Simulation summary

Calculations on orthorhombic Na₂P₂Pd (space group Cmcm) with HSE yield a theoretical bandgap of 0.81 eV.
Calculations on Zr2Pd2P3 (space group R-3m) with r²SCAN yield an E_form of -1.08 eV/atom.
Calculations on delafossite AgLuO₂ with r²SCAN yield a volume of 15.6 Å^3/atom.
With r²SCAN, we obtain for the (0001) surface of Mg5Cu3Sb5 (space group P3m1) a surface energy γ of 0.59 J m⁻².
Calculations on CdTe:Cu ([Cu] = 10^18.7 cm⁻³, growth temperature 700 °C, anion share 1) with HSE (33% exact exchange) with PBEsol spin-orbit shift yield an acceptor level above the valence band maximum of 0.100 eV.
With r²SCAN+rVV10, we obtain for monoclinic AlI₃TeTl₂ (space group P2₁/c) a total magnetic moment per atom of 0.00 μB/atom.
Calculations on H|Ge1Si1|H at +0.5% strain with 7×10¹² holes per cm² with VASP (PBE, rigid bands) yield an electric-field-induced change in E_g of 29 meV, a gate bias voltage of -0.497 V and a capacitance equivalent thickness of 1.75 nm.
With HSE06+D3, we obtain for GaAlP2 (space group R3m) a total magnetic moment per atom of 0.00 μB/atom.